First-principles data

tetragonal Na<sub>2</sub>ZrCl<sub>6</sub> (sodium hexachlorozirconate) (I4/m) by PBE0 → calculated bandgap energy 5.62 eV
tetragonal Y<sub>3</sub>PdMg<sub>2</sub> (P4/mmm) by PBEsol+DMFT → calculated bandgap energy 0.00 eV
Ba2AuSb (Fm-3m) by HSE06 hybrid DFT → calculated bandgap energy 0.99 eV
Zn3S2Se (R3m), +4.5% biaxial strain in the (0001) plane by PBEsol+U → calculated bandgap energy 1.78 eV
triclinic ZnAlCl<sub>4</sub> (P-1) by DSH+SOC → calculated bandgap energy 6.05 eV
SrBiAsO6 (P312), -2.4% biaxial strain in the (0001) plane by HSE06 hybrid DFT → calculated bandgap energy 3.87 eV
monoclinic Cs<sub>2</sub>Cd<sub>2</sub>SnTe<sub>4</sub> (C2/m), uniaxially strained by -3% along [100] by HSE06 hybrid DFT → calculated bandgap energy 1.66 eV
monoclinic FeCo<sub>3</sub>Ni<sub>2</sub> (P2/m) by mTASK → calculated bandgap energy 0.00 eV
cubic LiZrCu<sub>4</sub> (F-43m), under +4.5% shear between [110] and [001] by DFT (PBEsol) → calculated bandgap energy 0.00 eV
Hf2ZrTiN2 (Amm2) by HSE06 hybrid DFT → calculated bandgap energy 0.00 eV
SrPt2Zn3 (P6/mmm), +2.25% shear strain between [11-20] and [1-100] by DFT-LDA → calculated bandgap energy 0.00 eV
tetragonal CsRbGeCl<sub>4</sub> (I4mm) by HSE06 hybrid DFT → calculated bandgap energy 2.32 eV
hexagonal Ba<sub>3</sub>As<sub>2</sub>P (P-62m) by optB88-vdW → calculated bandgap energy 0.30 eV
cubic KTaO<sub>3</sub> (potassium tantalate) (Pm-3m), uniaxially strained by +1.5% along [110] by HSE06 hybrid DFT → calculated bandgap energy 3.43 eV [measured: KTaO3 (Pm-3m): band gap = 3.5 eV (n-type)]
tetragonal InSn (P4/mmm), external pressure of 1 GPa by DFT (PBEsol) → calculated bandgap energy 0.00 eV [measured: InSn (phase not stated) at ambient pressure: band gap = 0 eV (a metal, no gap)]
trigonal YSc<sub>4</sub>InN<sub>6</sub> (P-3m1) by HSE06 hybrid DFT → calculated bandgap energy 1.34 eV
tetragonal Pb<sub>4</sub>SSe<sub>2</sub>Te (P4/mmm), -1% (001) biaxial strain by ωB97X → calculated bandgap energy 4.12 eV
rhombohedral FrScSe<sub>2</sub> (R-3m) by HSE06 hybrid DFT → calculated bandgap energy 2.25 eV
orthorhombic Ti<sub>2</sub>CoP (Amm2) by HISS → calculated bandgap energy 0.00 eV
rhombohedral Sc<sub>6</sub>InGaN<sub>8</sub> (R3m) by RS-DDH → calculated bandgap energy 1.25 eV
cubic LiYPdSi (F-43m) by AM05 → calculated bandgap energy 0.54 eV
HgInPS (R3m) by HSE06 hybrid DFT → calculated bandgap energy 0.86 eV
trigonal InAl<sub>3</sub>As<sub>3</sub>Bi (P3m1) by LAK (remark: doubtful: the gap is so narrow that the bands may be crossed or inverted) → calculated bandgap energy 0.13 eV
eta-Ti3N2 (R-3m) by HISS → calculated bandgap energy 0.00 eV
A15 vanadium-gallium, +1.5% (001) biaxial strain by HSE06 hybrid DFT → calculated bandgap energy 0.00 eV [measured: unstrained V3Ga (β, Cr3Si type, Pm-3n): band gap = 0 eV (a metal, no gap)]
rhombohedral ordered Na<sub>0.5</sub>K<sub>0.5</sub>H (R3m) by WC → calculated bandgap energy 2.70 eV
BaSrSn2Te4 (P2/m) by DD-r²SCANH → calculated bandgap energy 1.85 eV
tetragonal LaAgMo<sub>2</sub>O<sub>8</sub> (silver lanthanum molybdate) (I-4) by DD-RSH-CAM → calculated bandgap energy 5.47 eV
monoclinic Cs<sub>2</sub>KIn<sub>2</sub>I<sub>5</sub> (C2/m) by evGW0@r²SCAN → calculated bandgap energy 3.88 eV
monoclinic Hf<sub>5</sub>S (C2/m) by DFT (PBEsol) → calculated bandgap energy 0.00 eV
cubic Au<sub>7</sub>Ge (Fm-3m) by HSE06 hybrid DFT → calculated bandgap energy 0.00 eV
tetragonal Pd<sub>2</sub>CuIn (P4/mmm) by HSE06 hybrid DFT → calculated bandgap energy 0.00 eV